First-principles data

At the r²SCAN+rVV10 level, the (11-20) surface of LaWN3 [R3c] (remark: about 0.9 eV less on a face of like energy) shows a semilocal electron affinity of 4.15 eV and a semilocal ionisation energy of 5.52 eV.